Calculated properties

orthorhombic In5Th3 (Cmcm), Hg-on-In substitution (site 2 of 3), 1 in every 20 substituted by r²SCAN => density of states within about 0.4 eV of the Fermi energy 0.503 states/eV per atom
tetragonal Al2Cu2Ti3 (I4mm), Pt-on-Cu substitution (site 2 of 2), 25% Pt substitution by r2SCAN+rVV10 => density of states within about 0.4 eV of the Fermi energy 0.677 states/eV per atom
rhombohedral InAgSTe (R3m), neutral Ag-on-Te antisite, 28-atom supercell by PBE+D3 => density of states within about 0.4 eV of the Fermi energy 0.314 states/eV per atom
rock-salt zirconium nitride, C-on-N substitution, 25% C substitution by r²SCAN => density of states within about 0.4 eV of the Fermi energy 0.279 states/eV per atom
tetragonal Zr2CN (P4/mmm), Hf-on-Zr substitution (next to 6 C), 16.7% Hf substitution by r2SCAN+rVV10 => density of states within about 0.4 eV of the Fermi energy 0.237 states/eV per atom
rhombohedral BiTi2LaO6 (R32), Cl-on-O substitution (3-fold site), 1 in every 18 substituted by r²SCAN => density of states within about 0.4 eV of the Fermi energy 0.439 states/eV per atom
tetragonal Al4CuRu (P4/mmm), neutral Ru vacancy defect, 24-atom supercell by GGA-PBEsol => density of states within about 0.4 eV of the Fermi energy 0.410 states/eV per atom
rhombohedral AuPd (R-3m) by GGA-PBE (remark: doubtful) => density of states within about 0.4 eV of the Fermi energy 0.662 states/eV per atom
Hf6ZrTiC2N6 (Pm) by GGA-PBE => density of states within about 0.4 eV of the Fermi energy 0.307 states/eV per atom
hexagonal MoTaS2Se2 (P-6m2) by PBE+D3(BJ) (remark: doubtful) => density of states within about 0.4 eV of the Fermi energy 0.399 states/eV per atom
NbWS2Se2 (P-6m2), neutral Nb-on-W antisite, 24-atom cell by r2SCAN+rVV10 (remark: doubtful) => density of states within about 0.4 eV of the Fermi energy 0.476 states/eV per atom
Fe2PtPd (Cmmm), Au substituting for Pd, 25% Au by r2SCAN+rVV10 => density of states within about 0.4 eV of the Fermi energy 0.563 states/eV per atom, near-E_F spin polarization -54.50 %, net μ_spin per cell 27.52 μB, maximum local spin moment 3.171 μB
monoclinic Pt3TeSe5 (Cm), neutral Te-on-Pt antisite (next to 5 Se and 1 Te), 27-atom supercell by PBE+D3(BJ) => density of states within about 0.4 eV of the Fermi energy 0.326 states/eV per atom
hexagonal Co6ZrYB4 (P6/mmm) by GGA-PBEsol => density of states within about 0.4 eV of the Fermi energy 0.549 states/eV per atom
Pt10TlInAsP (Pmm2) by GGA-PBEsol => density of states within about 0.4 eV of the Fermi energy 0.241 states/eV per atom, ΔH_mix relative to Pt10Tl2AsP (Pmmm) and Pt10In2AsP (Pmmm) -0.074 meV atom⁻¹
cubic NbTa3 (Fm-3m) by GGA-PBE => density of states within about 0.4 eV of the Fermi energy 1.337 states/eV per atom, highest Gamma-point phonon wavenumber of the calculated cell 184.3 cm⁻¹, ΔE_mix vs. Im-3m Nb and Im-3m Ta -0.070 meV atom⁻¹